First-principles data

Formula & Space group & System & Functional & Remark & Result \\
\hline
tetragonal PtIr & P4/nmm, no. 129 & - & HISS+SOC & - & density of states within about 0.2 eV of the Fermi energy 0.682 states/eV per atom; average Fermi velocity 6.147 10⁵ m/s \\
tetragonal Zn₅Cu₄Ag & P4/mmm, no. 123 & (110) surface plane, 8.1 Å thick film & SG4 & doubtful & density of states within about 0.2 eV of the Fermi energy 0.270 states/eV per atom \\
rhombohedral InZnPd₄Sc₂ & R3̄m, no. 166 & - & r2SCAN+rVV10 & - & density of states within about 0.2 eV of the Fermi energy 0.506 states/eV per atom \\
monoclinic Ag₄SbSe₄ & C2/m, no. 12 & (110) surface plane, 14.7 Å thick film & rMS-RPBEl & - & density of states within about 0.2 eV of the Fermi energy 0.329 states/eV per atom \\
orthorhombic RuTa & Cmmm, no. 65 & (100) surface plane, 12.2 Å thick film & DFT-PBEsol & - & density of states within about 0.2 eV of the Fermi energy 0.920 states/eV per atom \\
rhombohedral AuV₆ & R3̄, no. 148 & (101̄0) surface plane, 12.9 Å thick film & DFT (r2SCAN) & - & density of states within about 0.2 eV of the Fermi energy 1.032 states/eV per atom \\
monoclinic W₂NbS₃Te₃ & Cm, no. 8 & two-dimensional crystal, layer count 1 & r2SCAN+rVV10 & - & density of states within about 0.2 eV of the Fermi energy 0.404 states/eV per atom \\
tetragonal Ga₄InIr₅ & P4/mmm, no. 123 & (101) surface plane, 11.8 Å thick film & DFT-PBEsol & doubtful & density of states within about 0.2 eV of the Fermi energy 0.457 states/eV per atom \\
TiBi2 & I4/mcm & (101) surface, 11.2 Å film & optB86b-vdW & - & density of states within about 0.2 eV of the Fermi energy 0.743 states/eV per atom \\
CrTiHfN3 & P3m1 & (11-20) surface, 6.1 Å film & DFT-PBEsol & not the ground state & density of states within about 0.2 eV of the Fermi energy 0.548 states/eV per atom; spin polarization near EF 14.58 %; largest atomic spin magnetic moment 1.888 Bohr magnetons \\
Co2Ge & P4/nmm & - & OFR2 & - & density of states within about 0.2 eV of the Fermi energy 0.947 states/eV per atom; spin polarization near EF -68.37 %; largest atomic spin magnetic moment 1.189 Bohr magnetons \\
Ni₂Hf₂Mg & - & thin film exposing the (100) face, about 7 Å thick, orientation given in the ordered crystal's axes, with zirconium in place of the outermost hafnium & hybrid DFT (HSE06) & - & density of states within about 0.2 eV of the Fermi energy 0.571 states/eV per atom \\
ZrCuGeAs & P4/nmm & - & optPBE-vdW & - & density of states within about 0.2 eV of the Fermi energy 0.159 states/eV per atom \\
orthorhombic NbW₂TiO₈ & Imm2, no. 44 & (010) surface plane, 10.3 Å thick film & TM & - & density of states within about 0.2 eV of the Fermi energy 0.422 states/eV per atom \\
monoclinic Sc₃Se₂S₂ & C2/m, no. 12 & (001) surface plane, 12.8 Å thick film & mTASK & - & density of states within about 0.2 eV of the Fermi energy 0.270 states/eV per atom \\
Mn3Fe2Co2 & R3m & - & DFT (LDA) & - & density of states within about 0.2 eV of the Fermi energy 1.474 states/eV per atom \\
orthorhombic Ru₂BaGe₂ & Fddd, no. 70 & (010) surface plane, 10.5 Å thick film & GAM & - & density of states within about 0.2 eV of the Fermi energy 0.668 states/eV per atom \\
Ba2AuSe & Pmmn & (010) surface, 13.1 Å film & hybrid DFT (HSE06) & - & density of states within about 0.2 eV of the Fermi energy 0.561 states/eV per atom \\
rhombohedral Co₂IrSc₄ & R3̄m, no. 166 & - & hybrid DFT (HSE06) & - & density of states within about 0.2 eV of the Fermi energy 0.557 states/eV per atom \\
In₄Eu & - & thin film exposing the (110) face, thickness ≈ 9 Å & r2SCAN+SOC & - & density of states within about 0.2 eV of the Fermi energy 0.708 states/eV per atom; largest atomic spin magnetic moment 6.584 Bohr magnetons; max. abs. orbital moment on a single atom 0.232 Bohr magnetons \\
ScRu2P2 & I4/mmm & (100) surface, 4.0 Å film & DFT (r2SCAN) & - & density of states within about 0.2 eV of the Fermi energy 0.781 states/eV per atom \\
orthorhombic In₂AuCa & Cmcm, no. 63 & (001) surface plane, 11.3 Å thick film & vdW-DF-cx & - & density of states within about 0.2 eV of the Fermi energy 0.680 states/eV per atom \\
tetragonal NiPd₂VGe₂ & P4̄m2, no. 115 & (001) surface plane, 19.9 Å thick film & DFT-PBEsol & - & density of states within about 0.2 eV of the Fermi energy 0.856 states/eV per atom; spin polarization near EF -4.60 %; largest atomic spin magnetic moment 1.370 Bohr magnetons \\
Y₂MgSe₃ & - & thin film exposing the (001) face, about 9 Å thick, orientation given in the ordered crystal's axes, with lutetium in place of the outermost yttrium & DFT-PBEsol & - & density of states within about 0.2 eV of the Fermi energy 0.581 states/eV per atom \\